Calculated properties

Formula; Space group; Case; Method; Result
Sc3AlO6 (scandium aluminum oxide); R-3, rhombohedral; temperature: 300; DFT (r2SCAN); lattice thermal conductivity along [001] at 300 K obtained by solving the BTE with r2SCAN force constants 15.66 W/(m K)
Mg2InSbTe2(10-10) slab; P6_3mc, hexagonal; -; r2SCAN+rVV10; surface energy 0.55 J m⁻²
calcium chromite spinel; -; temperature: 600; Boltzmann equation in r2SCAN+U; "average frequency-normalised phonon broadening at 600 K from r2SCAN+U Boltzmann transport calculations 2.00 %; coherence fraction κ_C/κ_L at 600 K (r2SCAN+U, BTE) 10.34 %"
Cu-Ga compound Cu3Ga; Pm-3m, cubic; -; r2SCAN, from the optical spectrum; Drude plasma frequency 8.95 eV
CaHgO2 (calcium mercury oxide); R-3m, rhombohedral; -; an optimally tuned hybrid (PBE-based, with a spin-orbit correction); calculated band gap indirectness (E_dir − E_g) from the optimally tuned hybrid 0.45 eV
ScSbTe3; R3m, rhombohedral; temperature: 300, bands: hse06, carriers: holes, doping: 19; phonons at Γ and the response to a field (r2SCAN); "total (electronic + ionic) dielectric constant passed to AMSET 44.8; effective polar optical phonon energy 16 meV"
MgZn4InAlO8; R3m; (11-20) surface; DFT (r2SCAN); surface energy 1.21 J m⁻²
HgSn2Se3 (mercury tin selenide); R3m, rhombohedral; -; HSEsol; calculated energy gap 0.42 eV
Cs2Cr3Te4 (cesium chromium telluride); C2/c, monoclinic; -; hybrid DFT (HSE06); calculated energy gap 1.61 eV
GeSiS4; I-4; -; r2SCAN+rVV10; "shear modulus μ 20 GPa; Young's modulus 49 GPa"
BaAgCuAlSe4; I-4, tetragonal; wavelength: 1064, thickness: 10; r2SCAN+rVV10; "solar absorptivity of a planar surface 78 %; visible light transmittance of a film 10 nm thick 74 %"
Cu4Zn5Al; R-3m; -; DFT (r2SCAN); total magnetic moment per atom 0.00 μ_B/atom